{"formula": "4H-silicon carbide", "sg": "P63mc", "case": "complex formed by a carbon monovacancy and carbon-site nitrogen, hexagonal and quasi-cubic C sites, net spin 0 μB at charge +3 and 1 μB at charge +2, metastable configuration at charge +2", "xc": "r2SCAN", "remark": "the pair isn't bound at some charges; such barriers missed their lab check, and real ones can be far lower", "Marcus capture barrier (electron capture at charge +3) [eV]": 0.82, "classical capture barrier from the configuration-coordinate curves (hole capture at charge +2) [eV]": 0.01, "Marcus capture barrier (hole capture at charge +2) [eV]": 0.01}
{"formula": "c-indium oxide", "case": "oxygen-site nitrogen, overall spin moment 0 μB when the defect charge is +1, 1 μB when it is 0", "xc": "HSE06", "remark": "one charge is never the lowest (negative U); a lower electronic state was found; one vibration describes it poorly; the host also self-traps holes; from an extrapolated curve; such barriers missed their lab check, and real ones can be far lower", "Marcus capture barrier (hole capture at charge 0) [eV]": 0.17}